Calculated properties

With r²SCAN+rVV10, we obtain for a surface Ru atom (bonded to H and 12 Ru; 2.1 Å below the adsorbate-free surface's top heavy atom; one of 3 alike) beside intact adsorbed AlH3(NMe3) on Ru(0001) surface with a monolayer of hydrogen adsorbed at fcc hollow sites (coverage 0.99 per nm²) a r(Ru-H) of 1.96 Å, a shortest Ru–Ru bond length of 2.61 Å and a length of the longest ruthenium–ruthenium bond of 2.84 Å.